Calculations on SiHCl₂ adsorbate on CoSi₂(111), Si-terminated with rev-vdW-DF2 yield a d(Si_ads–Co_surf), shortest of 2.31 Å, a shortest Si_ads–Si_surf distance of 2.86 Å, an intra-adsorbate Cl–Si bond length of 2.11 Å and an intra-adsorbate Si–H bond length of 1.50 Å.
Calculations on Si(CH3)(N(C(CH3)(NCH(CH3)2))(CH(CH3)2)) adsorbed on Co(0001) with rev-vdW-DF2 yield a d(Si_ads–Co_surf), shortest of 2.22 Å, a d(N_ads–Co_surf), shortest of 2.03 Å, an intra-adsorbate C–Si bond length of 1.89 Å, an intra-adsorbate Si–N bond length of 1.90 Å, a longest nitrogen-carbon bond length in the adsorbate of 1.51 Å and a longest C-C bond length in the adsorbate of 1.53 Å.
With rev-vdW-DF2, we obtain for Si2H6 adsorbed on Co/Si-terminated CoSi(100) (remark: some starts fell apart, so it may be short-lived) a d(Si_ads–Co_surf), shortest of 2.26 Å, a shortest Si_ads–Si_surf distance of 2.47 Å, a d(H_ads–Co_surf), shortest of 1.53 Å, a longest silicon-hydrogen bond length in the adsorbate of 1.78 Å and a d(Si–Si) in the adsorbate of 2.64 Å.